Computed values

Calculations on a substitutional copper impurity at the tin site (Cu_Sn) in cassiterite (SnO2) (net spin moment: 4 μB for charge +1, 3 μB for charge 0, metastable defect configuration for charge 0) with HISS (remark: the spin is unsure; such values missed their lab check) yield a relaxation energy (charge +1, from the geometry of charge 0) of 1.21 eV, a Huang Rhys factor (charge +1, from the geometry of charge 0) of 38, an effective phonon energy (charge +1, along the +1/0 configuration coordinate) of 27 meV, a relaxation energy (charge 0, from the geometry of charge +1) of 1.15 eV, a Huang Rhys factor (charge 0, from the geometry of charge +1) of 33 and an effective phonon energy (charge 0, along the +1/0 configuration coordinate) of 29 meV.
Calculations on Ge on Hf's site in HfSiO4 [I41/amd] (net spin 1 μB at charge -1 and 0 μB at charge -2) with DFT-r2SCAN (remark: one charge is never the lowest (negative U); such values missed their lab check) yield a relaxation energy (charge -1, from the geometry of charge -2) of 1.19 eV, a Huang Rhys factor (charge -1, from the geometry of charge -2) of 30, an effective phonon energy (charge -1, along the -1/-2 configuration coordinate) of 33 meV, a relaxation energy (charge -2, from the geometry of charge -1) of 1.42 eV, a Huang Rhys factor (charge -2, from the geometry of charge -1) of 41 and an effective phonon energy (charge -2, along the -1/-2 configuration coordinate) of 29 meV.
With DFT-HSE06, we obtain for a pair made of interstitial carbon and a substitutional chlorine impurity at the carbon site (C_i–Cl_C) in 4H-SiC (h configuration on the C sublattice, M(q = 0) = 1 μ_B, M(q = -1) = 0 μ_B) (remark: it has rearranged away from the named sites; such values missed their lab check) a relaxation energy (charge 0, from the geometry of charge -1) of 0.45 eV, a Huang Rhys factor (charge 0, from the geometry of charge -1) of 6.2, an effective phonon energy (charge 0, along the 0/-1 configuration coordinate) of 66 meV, a relaxation energy (charge -1, from the geometry of charge 0) of 0.35 eV, a Huang Rhys factor (charge -1, from the geometry of charge 0) of 5.0 and an effective phonon energy (charge -1, along the 0/-1 configuration coordinate) of 63 meV.
With DFT-r2SCAN, we obtain for a substitutional nickel impurity at the silicon site (Ni_Si) in Si2N2O [No. 36] (net magnetization 3 μB (q = -1), 2 μB (q = -2)) (remark: such values missed their lab check) a relaxation energy (charge -1, from the geometry of charge -2) of 0.80 eV, a Huang Rhys factor (charge -1, from the geometry of charge -2) of 16, an effective phonon energy (charge -1, along the -1/-2 configuration coordinate) of 39 meV, a relaxation energy (charge -2, from the geometry of charge -1) of 0.79 eV, a Huang Rhys factor (charge -2, from the geometry of charge -1) of 16 and an effective phonon energy (charge -2, along the -1/-2 configuration coordinate) of 40 meV.
Calculations on a pair made of a substitutional fluorine impurity at the oxygen site and a substitutional carbon impurity at the silicon site (F_O–C_Si) in α-quartz SiO2 (net spin moment: 0 μB for charge +1, 1 μB for charge 0, metastable defect configuration for charge 0) with DD-r²SCAN (remark: such values missed their lab check) yield a relaxation energy (charge +1, from the geometry of charge 0) of 2.78 eV, a Huang Rhys factor (charge +1, from the geometry of charge 0) of 50, an effective phonon energy (charge +1, along the +1/0 configuration coordinate) of 52 meV, a relaxation energy (charge 0, from the geometry of charge +1) of 2.19 eV, a Huang Rhys factor (charge 0, from the geometry of charge +1) of 35 and an effective phonon energy (charge 0, along the +1/0 configuration coordinate) of 57 meV.
Calculations on a pair made of a gallium vacancy defect and a substitutional beryllium impurity at the gallium site (v_Ga–Be_Ga) in zinc blende GaAs (net spin moment: 0 μB for charge 0, 1 μB for charge -1, metastable defect configuration for charge -1) with HISS (remark: the same atoms are lower as another defect; the spin is unsure; may be a broken-symmetry spin state; such values missed their lab check) yield a relaxation energy (charge 0, from the geometry of charge -1) of 0.26 eV, a Huang Rhys factor (charge 0, from the geometry of charge -1) of 20, an effective phonon energy (charge 0, along the 0/-1 configuration coordinate) of 12 meV, a relaxation energy (charge -1, from the geometry of charge 0) of 0.32 eV, a Huang Rhys factor (charge -1, from the geometry of charge 0) of 23 and an effective phonon energy (charge -1, along the 0/-1 configuration coordinate) of 13 meV.
Calculations on a pair made of selenium on a lattice site and bismuth on a lattice site (Se_Si–Bi_Si) in diamond cubic Si (net magnetization 0 μB (q = +1), 1 μB (q = 0)) with HISS (remark: it has rearranged away from the named sites; such values missed their lab check) yield a relaxation energy (charge +1, from the geometry of charge 0) of 0.05 eV, a Huang Rhys factor (charge +1, from the geometry of charge 0) of 2.0, an effective phonon energy (charge +1, along the +1/0 configuration coordinate) of 24 meV, a relaxation energy (charge 0, from the geometry of charge +1) of 0.04 eV, a Huang Rhys factor (charge 0, from the geometry of charge +1) of 1.8 and an effective phonon energy (charge 0, along the +1/0 configuration coordinate) of 23 meV.
With DD-r²SCAN, we obtain for a pair made of hydrogen at an interstitial site and a substitutional carbon impurity at the oxygen site (H_i–C_O) in hafnium zirconium oxide HfZrO4 [No. 7] (O site, 2 Hf + 1 Zr neighbours at a mean 2.11 Å, net moment 1 μB at charge 0 and 0 μB at charge -1, metastable form at charge -1) (remark: one charge is never the lowest (negative U); such values missed their lab check) a relaxation energy (charge 0, from the geometry of charge -1) of 1.14 eV, a Huang Rhys factor (charge 0, from the geometry of charge -1) of 28, an effective phonon energy (charge 0, along the 0/-1 configuration coordinate) of 34 meV, a relaxation energy (charge -1, from the geometry of charge 0) of 1.17 eV, a Huang Rhys factor (charge -1, from the geometry of charge 0) of 30 and an effective phonon energy (charge -1, along the 0/-1 configuration coordinate) of 34 meV.
With HISS, we obtain for C on Si's site next to Ti on Si's site in β-Si3N4 [P63/m] (net spin 0 μB at charge 0 and 1 μB at charge -1, in a metastable form at charge -1) (remark: such values missed their lab check) a relaxation energy (charge 0, from the geometry of charge -1) of 0.85 eV, a Huang Rhys factor (charge 0, from the geometry of charge -1) of 11, an effective phonon energy (charge 0, along the 0/-1 configuration coordinate) of 70 meV, a relaxation energy (charge -1, from the geometry of charge 0) of 0.85 eV, a Huang Rhys factor (charge -1, from the geometry of charge 0) of 11 and an effective phonon energy (charge -1, along the 0/-1 configuration coordinate) of 67 meV.
With DD-r²SCAN, we obtain for a pair made of hydrogen at an interstitial site and a substitutional magnesium impurity at the aluminum site (H_i–Mg_Al) in wurtzite AlN [No. 186] (net magnetization 1 μB (q = +1), 0 μB (q = 0)) (remark: from an extrapolated curve; such values missed their lab check) a relaxation energy (charge +1, from the geometry of charge 0) of 0.71 eV and a Huang Rhys factor (charge +1, from the geometry of charge 0) of 12.
With DFT-r2SCAN, we obtain for a pair made of interstitial oxygen and a substitutional tungsten impurity at the indium site (O_i–W_In) in indium gallium zinc oxide InGaZnO4 [No. 10] (ordered cation arrangement, at the In site with 6 O nearest neighbours, mean distance 2.19 Å, net magnetization 0 μB in charge state +3 and 1 μB in charge state +2, metastable structure in charge state +2) (remark: one charge is never the lowest (negative U); from an extrapolated curve; such values missed their lab check) a relaxation energy (charge +2, from the geometry of charge +3) of 0.83 eV and a Huang Rhys factor (charge +2, from the geometry of charge +3) of 35.
Calculations on a substitutional platinum impurity at the zirconium site (Pt_Zr) in m-ZrO2 (net magnetization 0 μB (q = 0), 1 μB (q = -1)) with DFT-HSE06 (remark: one charge is never the lowest (negative U); such values missed their lab check) yield a relaxation energy (charge 0, from the geometry of charge -1) of 1.50 eV, a Huang Rhys factor (charge 0, from the geometry of charge -1) of 27, an effective phonon energy (charge 0, along the 0/-1 configuration coordinate) of 51 meV, a relaxation energy (charge -1, from the geometry of charge 0) of 1.39 eV, a Huang Rhys factor (charge -1, from the geometry of charge 0) of 30 and an effective phonon energy (charge -1, along the 0/-1 configuration coordinate) of 42 meV.
Calculations on Au on Ge's site in zinc-blende GeSi [F-43m] with DFT-HSE06 (remark: unreliable, as a larger cell changes the relaxation energy greatly) yield a relaxation energy (electron capture at charge 0) of 0.19 eV.
With DFT-r2SCAN, we obtain for a pair made of an oxygen vacancy defect and a substitutional hafnium impurity at the gallium site (v_O–Hf_Ga) in monoclinic Ga2O3 (Ga site of CN 6 (mean Ga–O 2.00 Å) plus O site of CN 4 (mean O–Ga 2.01 Å), net spin 1 μB at charge +2, 0 μB at charge +1, metastable at charges +2 and +1) (remark: one charge is never the lowest (negative U); the pair isn't bound at some charges; such values missed their lab check) a relaxation energy (charge +2, from the geometry of charge +1) of 1.11 eV, a Huang Rhys factor (charge +2, from the geometry of charge +1) of 41, an effective phonon energy (charge +2, along the +2/+1 configuration coordinate) of 22 meV, a relaxation energy (charge +1, from the geometry of charge +2) of 1.11 eV, a Huang Rhys factor (charge +1, from the geometry of charge +2) of 36 and an effective phonon energy (charge +1, along the +2/+1 configuration coordinate) of 25 meV.
With DD-r²SCAN, we obtain for a pair made of an indium vacancy defect and a substitutional nitrogen impurity at the oxygen site (v_In–N_O) in c-In2O3 (In sublattice position coordinated by 6 O atoms, mean separation 2.19 Å, total spin magnetization 0 μB (charge state +2), 1 μB (charge state +1)) (remark: it has rearranged away from the named sites; one charge is never the lowest (negative U); such values missed their lab check) a relaxation energy (charge +2, from the geometry of charge +1) of 1.60 eV, a Huang Rhys factor (charge +2, from the geometry of charge +1) of 42, an effective phonon energy (charge +2, along the +2/+1 configuration coordinate) of 35 meV and an effective phonon energy (charge +1, along the +2/+1 configuration coordinate) of 38 meV.
Calculations on Cd on C's site in C [Fd-3m] (net spin 2 μB at charge 0 and 1 μB at charge -1) with DD-r²SCAN (remark: such values missed their lab check) yield a relaxation energy (charge 0, from the geometry of charge -1) of 0.12 eV, a Huang Rhys factor (charge 0, from the geometry of charge -1) of 2.4, an effective phonon energy (charge 0, along the 0/-1 configuration coordinate) of 51 meV, a relaxation energy (charge -1, from the geometry of charge 0) of 0.13 eV, a Huang Rhys factor (charge -1, from the geometry of charge 0) of 2.4 and an effective phonon energy (charge -1, along the 0/-1 configuration coordinate) of 54 meV.
Calculations on a substitutional carbon impurity at the oxygen site (C_O) in B4 ZnO (net magnetization 0 μB (q = +4), 1 μB (q = +3)) with DFT-HSE06 (remark: the same atoms are lower as another defect; one charge is never the lowest (negative U); an unsure charge correction; such values missed their lab check) yield a relaxation energy (charge +4, from the geometry of charge +3) of 1.18 eV, a Huang Rhys factor (charge +4, from the geometry of charge +3) of 66, an effective phonon energy (charge +4, along the +4/+3 configuration coordinate) of 15 meV and an effective phonon energy (charge +3, along the +4/+3 configuration coordinate) of 16 meV.
With DD-r²SCAN, we obtain for N on O's site next to a vacancy of O in monoclinic HfO2 [P21/c] (on the O site with 3 Hf neighbours at a mean 2.08 Å and the O site with 3 Hf neighbours at a mean 2.08 Å, net spin 1 μB at charge +2 and 0 μB at charge +1, in a metastable form at charge +1) (remark: one charge is never the lowest (negative U); such values missed their lab check) a relaxation energy (charge +2, from the geometry of charge +1) of 1.24 eV, a Huang Rhys factor (charge +2, from the geometry of charge +1) of 38, an effective phonon energy (charge +2, along the +2/+1 configuration coordinate) of 28 meV, a relaxation energy (charge +1, from the geometry of charge +2) of 1.26 eV, a Huang Rhys factor (charge +1, from the geometry of charge +2) of 36 and an effective phonon energy (charge +1, along the +2/+1 configuration coordinate) of 30 meV.
With DFT-HSE06, we obtain for Ge on Y's site in cubic Y2O3 [Ia-3] (on the Y site with 6 O neighbours at a mean 2.28 Å, net spin 0 μB at charge +1 and 1 μB at charge 0) (remark: one charge is never the lowest (negative U); such values missed their lab check) a relaxation energy (charge +1, from the geometry of charge 0) of 2.48 eV.
Calculations on a pair made of interstitial nitrogen and a substitutional arsenic impurity at the nitrogen site (N_i–As_N) in wurtzite GaN [No. 186] (net spin moment: 0 μB for charge +1, 1 μB for charge 0, metastable defect configuration for charge +1) with DFT-HSE06 (remark: the pair isn't bound at some charges; such values missed their lab check) yield a relaxation energy (charge +1, from the geometry of charge 0) of 0.46 eV, a Huang Rhys factor (charge +1, from the geometry of charge 0) of 8.9, an effective phonon energy (charge +1, along the +1/0 configuration coordinate) of 43 meV, a relaxation energy (charge 0, from the geometry of charge +1) of 0.49 eV, a Huang Rhys factor (charge 0, from the geometry of charge +1) of 9.2 and an effective phonon energy (charge 0, along the +1/0 configuration coordinate) of 45 meV.
Calculations on tungsten on a lattice site (W_Ge) in diamond-cubic Ge (net magnetization 2 μB (q = 0), 1 μB (q = -1)) with DFT-HSE06 (remark: the spin is unsure; such values missed their lab check) yield a relaxation energy (charge 0, from the geometry of charge -1) of 0.06 eV, a Huang Rhys factor (charge 0, from the geometry of charge -1) of 3.0, an effective phonon energy (charge 0, along the 0/-1 configuration coordinate) of 19 meV, a relaxation energy (charge -1, from the geometry of charge 0) of 0.06 eV, a Huang Rhys factor (charge -1, from the geometry of charge 0) of 3.0 and an effective phonon energy (charge -1, along the 0/-1 configuration coordinate) of 20 meV.
Calculations on nitrogen on the boron site (N_B) in h-BN (net magnetization 1 μB (q = +1), 0 μB (q = 0)) with DFT-HSE06 (remark: such values missed their lab check) yield a relaxation energy (charge +1, from the geometry of charge 0) of 1.02 eV, a Huang Rhys factor (charge +1, from the geometry of charge 0) of 29, an effective phonon energy (charge +1, along the +1/0 configuration coordinate) of 32 meV, a relaxation energy (charge 0, from the geometry of charge +1) of 0.88 eV, a Huang Rhys factor (charge 0, from the geometry of charge +1) of 12 and an effective phonon energy (charge 0, along the +1/0 configuration coordinate) of 70 meV.
Calculations on a substitutional lanthanum impurity at the calcium site (La_Ca) in alpha-CaF2 (net spin moment: 1 μB for charge 0, 0 μB for charge -1, metastable defect configuration for charge 0) with DD-r²SCAN (remark: such values missed their lab check) yield a relaxation energy (charge 0, from the geometry of charge -1) of 1.31 eV, a Huang Rhys factor (charge 0, from the geometry of charge -1) of 30, an effective phonon energy (charge 0, along the 0/-1 configuration coordinate) of 36 meV, a relaxation energy (charge -1, from the geometry of charge 0) of 1.30 eV, a Huang Rhys factor (charge -1, from the geometry of charge 0) of 30 and an effective phonon energy (charge -1, along the 0/-1 configuration coordinate) of 36 meV.
With HISS, we obtain for Co on Ti's site in rutile TiO2 [P42/mnm] (net spin 2 μB at charge +1 and 1 μB at charge 0) (remark: one charge is never the lowest (negative U); the same atoms are lower as another defect; a lower electronic state was found; depends on the cell's size; from an extrapolated curve; such values missed their lab check) a relaxation energy (charge +1, from the geometry of charge 0) of 1.97 eV and a Huang Rhys factor (charge +1, from the geometry of charge 0) of 57.
With DFT-r2SCAN, we obtain for a substitutional gold impurity at the titanium site (Au_Ti) in tetragonal TiSrO3 (net magnetization 0 μB (q = -1), 1 μB (q = -2)) (remark: one charge is never the lowest (negative U); depends on the cell's size; may include a distortion of the host itself; from an extrapolated curve; such values missed their lab check) a relaxation energy (charge -2, from the geometry of charge -1) of 0.99 eV and a Huang Rhys factor (charge -2, from the geometry of charge -1) of 28.